DFT results

When CuPt$_{5}$Si (P4/mmm) is calculated with r2SCAN, the free-carrier plasma energy without interband screening is 6.00 eV, the first (lowest) plasmon energy is 22.83 eV, the quasi-static Q$_{LSPR}$ (−ε$_{1}$/ε$_{2}$) at 633 nm is 0.47, the fraction of incident sunlight absorbed by an opaque specimen is 31 %, the visible light transmission (VLT) through a 10 nm film is 23 % and the hyperbolic bandwidth is 0.00 eV.
We ran r2SCAN on Fe4Pd5 (P63/mcm) and found that its average Bader volume of Fe is 11.1 Å³ and its average Bader volume of Pd is 16.5 Å³.